Calculated properties

amorphous In-Zn oxide (In:Zn = 1:3), Zn atom (bonded to 4 O; 3.93 Å from the defect) at two interstitial H from a split H2 (charge 0; as one H on metal and a hydroxyl; the metals nearest to either H are Zn at 1.6 Å, Zn at 1.7 Å, Zn at 2.5 Å, Zn at 2.5 Å and In at 2.7 Å) by DFT-r2SCAN (remark: not checked against measurements; a learned potential made the glass; includes a lasting rearrangement of the glass; with the core hole its sign may differ) => initial-state zinc 1s core-electron binding energy minus its mean value in the film without defects 0.30 eV, defect-induced initial-state shift in the Zn 1s binding energy of the same atom 0.01 eV